We ran r2SCAN-D4//ωB97X-D3(BJ) on the fragmentation of gaseous FeO(OH) into FeO and OH⁻ upon electron capture (remark: not checked against measurements; a ground state's spin is unsure) and found that its 0 K thermochemical limit for the reaction is 2.18 eV.
When the gas-phase ion-pair formation e⁻ + GeCl2(OMe) → GeCl2⁻ + OCH3⁺ (rearranged) + e⁻ is calculated with B2GP-PLYP-D3(BJ)//ωB97X-D3(BJ) (remark: not checked against measurements), the 0 K thermochemical limit for the reaction is 7.50 eV.